[DFT-PBEsol] Na3Sc8Zr3S16 (R3m): computed E_g = 0.00 eV